Simulation summary

With r²SCAN, we obtain for the (01-12) surface of Hf2NbMn8Al (P3m1) a surface energy of 2.1 J/m2.
Calculations on the (1 0 0) surface plane of manganochromite (manganese chromite) with r2SCAN+U+rVV10 yield a surface energy of 1.7 J/m2.
Calculations on the rhombohedral Al₄Co₂Mn (11-20) surface (R-3m, no. 166) with r²SCAN yield a surface energy of 1.9 J/m2.
Calculations on the monoclinic Ge₂NiO₆Zn (1 1 0) surface (C2/c, no. 15) with r²SCAN yield a surface energy of 0.9 J/m2.
Calculations on the (111) surface of BaCa7F16 (Fm-3m) with r²SCAN yield a surface energy of 0.4 J/m2.
With r²SCAN, we obtain for the (0001) surface plane of trigonal Cu₃PO₄ (copper(I) phosphate) (P-3m1, no. 164) a surface energy of 0.2 J/m2.
With r²SCAN, we obtain for the hexagonal CuLaSn (10-12) surface (P6₃/mmc, no. 194) a surface energy of 0.9 J/m2.
With r²SCAN, we obtain for the orthorhombic GaLa₂Pt₃Si₄ (1 3 0) surface (Ibam, no. 72) a surface energy of 1.3 J/m2.
With r²SCAN, we obtain for the monoclinic Ba₇Mo₄N₁₆Sr₅ (0 1 2) surface (P2₁, no. 4) a surface energy of 0.7 J/m2.
With r2SCAN+rVV10, we obtain for the (40-1) surface of Co2PdTa4Se12 (C2/m) (no spin) a surface energy of 0.3 J/m2.
Calculations on the bixbyite vanadium sesquioxide (2 0 1) surface with r²SCAN yield a surface energy of 1.7 J/m2.
With r²SCAN, we obtain for the (2 0 -1) surface plane of monoclinic OsGe₂ (osmium digermanide) (C2/m, no. 12) a surface energy of 1.2 J/m2.